Computed values

Compound & Space group & System & Theory & Result & expt. \\
\hline
indium monotelluride & C2/m, monoclinic & at the lattice parameters of InSe & PET-MAD-S 1.6+D3(BJ) (machine-learned potential) & modulus of rigidity (Hill average) 13.37 GPa; Hill-averaged Young's modulus 37.02 GPa; Poisson's ratio ν$_{H}$ in the Hill approximation 0.385 & - \\
MoTiGe$_{2}$Si$_{2}$ & C2, monoclinic & - & PET-OMAD-S (machine-learned potential) & modulus of rigidity (Hill average) 104.8 GPa; Hill-averaged Young's modulus 256.1 GPa & - \\
γ-iron & - & - & PET-OMat-S (machine-learned potential) & modulus of rigidity (Hill average) 100.1 GPa; Hill-averaged Young's modulus 230.1 GPa; second-order elastic constant C$_{11}$ 169.6 GPa; second-order elastic constant C$_{12}$ 79.46 GPa; second-order elastic constant C$_{44}$ 169.3 GPa; Poisson's ratio ν$_{H}$ in the Hill approximation 0.150 & Young's modulus 120 GPa (austenite (fcc), 1185 K, dynamic technique), C11 154 GPa (γ (fcc), single crystal, 1428 K, adiabatic, approximate), C12 122 GPa (γ (fcc), single crystal, 1428 K, adiabatic, approximate), C44 77 GPa (γ (fcc), single crystal, 1428 K, adiabatic, approximate); Fe (Im-3m): shear modulus 81.4 GPa (293 K), Poisson's ratio 0.293 (293 K, soft) \\
AlGd$_{3}$Ge & Pm-3m, cubic & - & PET-OMat-S (machine-learned potential) & modulus of rigidity (Hill average) 54.56 GPa; Hill-averaged Young's modulus 123.4 GPa; second-order elastic constant C$_{11}$ 171.6 GPa; second-order elastic constant C$_{12}$ -2.35 GPa; second-order elastic constant C$_{44}$ 39.56 GPa; Poisson's ratio ν$_{H}$ in the Hill approximation 0.131 & - \\
Sn$_{4}$SSe$_{2}$Te & C2/m, monoclinic & - & PET-OMAD-S (machine-learned potential) & modulus of rigidity (Hill average) 23.23 GPa; Hill-averaged Young's modulus 60.33 GPa; Poisson's ratio ν$_{H}$ in the Hill approximation 0.299; longitudinal acoustic velocity (polycrystalline average) 3.625 km/s; S-wave velocity of the polycrystalline material 1.942 km/s; Debye temperature derived from elastic moduli 216.0 K & - \\
Al$_{3}$P$_{2}$As & Pmm2, orthorhombic & - & GFN1-xTB (tight binding) & modulus of rigidity (Hill average) 35.10 GPa; Hill-averaged Young's modulus 90.15 GPa; highest phonon frequency at q = 0 for the cell used in the calculation 416.5 cm⁻¹; E − E(Pmn21 ordering) -5.316 meV atom⁻¹ & - \\
In$_{3}$BP$_{2}$As$_{2}$ & Pmm2, orthorhombic & - & LDA & modulus of rigidity (Hill average) 29.97 GPa; Hill-averaged Young's modulus 79.18 GPa; Poisson's ratio ν$_{H}$ in the Hill approximation 0.321; empirical Vickers hardness estimate 4.525 GPa; longitudinal acoustic velocity (polycrystalline average) 4.619 km/s; S-wave velocity of the polycrystalline material 2.371 km/s & - \\
CoMnP & P-62m, hexagonal & - & SevenNet-l3i5 (machine-learned potential) & modulus of rigidity (Hill average) 68.79 GPa; Hill-averaged Young's modulus 175.1 GPa; second-order elastic constant C$_{11}$ 241.9 GPa; second-order elastic constant C$_{12}$ 121.4 GPa; second-order elastic constant C$_{13}$ 90.59 GPa; second-order elastic constant C$_{33}$ 136.0 GPa & - \\